Computed values

Compound  Symmetry  Case  Functional  Remark  Electron effective mass [m_e]
Sn3PO4F3  R3, No. 146  -0.8% uniaxial strain along [1-100]  GGA-PBE  doubtful  0.87
Li8HfO6  R-3  at 2.5 GPa  DFT-LDA  doubtful  1.49
defect chalcopyrite mercury selenogallate  -  -  WC  -  0.11
Zr2SrBaO6  Amm2, No. 38  +3% biaxial strain in the (001) plane  GGA-PBE  -  0.49